In$_{2}$Al$_{2}$PNSb$_{2}$ (P$\bar{4}$m2), superlattice, 2/2 stacking | MGGAC | calculated band gap 0.00 eV
TaWAs$_{2}$ (Pmc2$_{1}$), superlattice, 1/1 stacking | DFT (PBEsol) | calculated band gap 0.00 eV
MoPt$_{2}$ (I4/mmm) | HSE03 | calculated band gap 0.00 eV
CuCNSe (P6$_{3}$mc) | B1WC | calculated band gap 3.03 eV